Computed values

compound, case, functional, harmonic wavenumber of the guest with the sheet held still (highest mode) [cm-1], harmonic wavenumber of the guest with the sheet held still (2nd highest mode) [cm-1], harmonic wavenumber of the guest with the sheet held still (3rd highest mode) [cm-1]
lone F atom on free-standing graphene with a 90°-rotated C-C bond (Stone-Wales defect), as landed, r²SCAN+rVV10, 553, 239, 222